## tungsten carbide (WC) (space group P6̄m2, #187), Ag interstitial defect
r2SCAN results
remark: not checked against measurements; it pushes an atom of C off its site
E_sol(Ag) vs. bulk Ag: 13.86 eV